Calculated properties

Q: What does optB88-vdW//r2SCAN+rVV10 give for the reaction [CH3S]* + HfCl4 → Cl* + [CH3S]HfCl3 at a full inhibitor layer of methanethiol (bound by MeSH → CH3S* + ½ H2; 8.1 per nm²), less one molecule per cell, on clean W(110) surface (1.48 nm² of surface per supercell) (remark: not checked against measurements; the reference layer relaxed to a lower form)?
A: The reaction energy including product desorption, relative to the separated reactants is 1.11 eV.